Computed values

Compound & Case & Theory & Remark & Result \\
\hline
O interstitial in an electrode/dielectric/electrode stack of (010)-oriented monoclinic HfO2 between TiN(001) & monoclinic HfO2 side of interface 1, 6.4 Å from the outer electrode plane, sheet density 9.4×10¹³ cm⁻² & r2SCAN meta-GGA & one site in one model; the defect moves or rebonds away from this site; includes another atom's leaving its site & equilibrium defect charge state at the electrode's Fermi level -2 e; electrons donated by the defect to the electrode (Bader) -0.95; Bader charge of the O atom -1.33 e; nearest-neighbour distance of the O atom (O–Hf) 1.98 angstrom \\
N on O's site in a stack of monoclinic ZrO2(010) between TiN(001) electrodes & 9.8 Å from the electrode's outer plane at interface 1, in the monoclinic ZrO2, at a site bonded to 3 Zr, 9.2×10¹³ per cm² & r2SCAN meta-GGA & one site in one model & equilibrium defect charge state at the electrode's Fermi level -1 e; electrons donated by the defect to the electrode (Bader) -0.34; Bader charge of the N atom -1.60 e; nearest-neighbour distance of the N atom (N–Zr) 2.01 angstrom \\